Simulation summary

crystal	symmetry	case	method	result
TiMoAl2Si2	F222	compare: mixture	RPBE	volume in RPBE 15.11 Å³ per atom; formation energy in RPBE -0.377 eV per atom
tetragonal BaMgIr intermetallic	P4/nmm	compare: mixture	RPBE	volume in RPBE 26.95 Å³ per atom; formation energy in RPBE -0.204 eV per atom
orthorhombic barium calcium tin oxide Ba$_{7}$Ca$_{8}$SnO$_{16}$	Pmn2$_{1}$	compare: mixture	RPBE	volume in RPBE 18.86 Å³ per atom; formation energy in RPBE -2.437 eV per atom
rhombohedral tantalum gold carbide Ta$_{6}$Au$_{2}$C$_{3}$	R$\bar{3}$m	compare: mixture	RPBE	volume in RPBE 14.95 Å³ per atom; formation energy in RPBE -0.473 eV per atom
cubic CaYNi$_{4}$ intermetallic	F$\bar{4}$3m	compare: mixture	RPBE	volume in RPBE 16.01 Å³ per atom; formation energy in RPBE -0.285 eV per atom; largest moment on an atom in RPBE 0.00 μB
triclinic SnAl$_{2}$In$_{6}$ZnN$_{10}$	P1	compare: mixture	RPBE	volume in RPBE 14.73 Å³ per atom; formation energy in RPBE -0.032 eV per atom
hexagonal lead scandium zirconium nitride Pb$_{2}$Sc$_{5}$Zr$_{2}$N$_{6}$	P6$_{3}$/mmc	compare: mixture	RPBE	volume in RPBE 15.07 Å³ per atom; formation energy in RPBE -1.343 eV per atom
cubic ScVFe$_{2}$ intermetallic	Fm$\bar{3}$m	compare: elements	RPBE	volume in RPBE 13.49 Å³ per atom; formation energy in RPBE -0.065 eV per atom; largest moment on an atom in RPBE 0.00 μB